Computed values

[Boltzmann equation in the hybrid HSE06] Gd2WO6 (P2_12_12_1) (remark: without scattering by spins): κL,max/κL,min at 300 K (HSE06, BTE) = 1.02, HSE06 lattice thermal conductivity along the least conductive direction at 300 K = 2.95 W/(m K), mean phonon thermal conductivity at 300 K from Boltzmann transport with the HSE06 hybrid functional = 2.99 W/(m K)
[DFT-r2SCAN] YGeH (Cmcm): net spin moment = 0.00 μB/atom
[DFT-r2SCAN] YAgGa (C2/m): rigidity modulus = 43 GPa, E-modulus = 111 GPa
[r²SCANh] SrCaLaBiO6 (P2_1): heat of formation = -2.64 eV/atom
[Boltzmann equation in r²SCAN, with Bi's mass set to 88.9] low-temperature monoclinic BiPO4, temperature: 300, mass of: Bi, mass: 88.9: average lattice thermal conductivity at 300 K (BTE, r2SCAN) with the atomic mass of one element changed = 1.70 W/(m K), r2SCAN Boltzmann-transport lattice thermal conductivity κl along the best-conducting direction at 300 K after mass substitution on one element = 2.06 W/(m K), κ_lat along the lowest-conductivity axis (T = 300 K, BTE, r²SCAN, mass of one atomic species changed) = 1.46 W/(m K), κ_lat anisotropy ratio (max/min) at 300 K from the r2SCAN phonon BTE with mass substitution on a single element = 1.41, κ_lat (avg., isotopically pure, 300 K, r2SCAN-BTE, mass of one element modified) = 1.70 W/(m K), mean relative phonon linewidth at 300 K (BTE, r2SCAN, one element's mass changed) = 4.66 %
[r²SCAN, for the best-conducting or the mean polarisation] Y4Bi3Te (R-3m) (remark: above a zero of ε1 at 0.85 eV that is too damped to count): ħω_p of the lowest plasmon (most conductive polarisation or polarisation average) = 15.21 eV
[r²SCAN+rVV10, for the best-conducting or the mean polarisation] BiIn4Te3 (I4/mmm), wavelength: 633, thickness: 10 (remark: above a zero of ε1 at 1.38 eV that is too damped to count): ħω_p of the lowest plasmon (most conductive polarisation or polarisation average) = 14.02 eV
[perturbation theory (r²SCAN)] Ag2Ga2SeS3 (C2), temperature: 600, bands: hse06, carriers: holes, doping: 19: electronic dielectric constant supplied to AMSET = 6.6
[vdW-DF-cx] Ge2Te3 (C2): theoretical density = 5.41 g/cm^3, energy relative to competing phases = 117 meV per atom
[r²SCAN+rVV10] RePd3 (C2/m): heat of formation = 0.03 eV/atom
[HSE06, of the electrons alone, at long wavelengths] In6WO12 (R-3): Δn = 0.051, refractive index n = 2.110
[DFT-r2SCAN] Ba2YAg5S6 (C2/m): bulk modulus B = 58 GPa
[DFT-r2SCAN] Sn4As3 (R-3m): line resistivity at 8 nm linewidth and 300 K (square cross-section, r2SCAN) = 35.2 μΩ-cm
[DFT-r2SCAN] Ni7PtGe8 (P-1), (10-1) surface, no spin: surface energy per unit area = 1.41 J/m^2
[r²SCAN+rVV10] (0001) BaPb2Bi2 surface (R-3m): WF = 3.45 eV
[r²SCAN+U] MgTiV(PO4)3 (R3c) (remark: the magnetic order is undecided): net spin moment = 0.11 μB/atom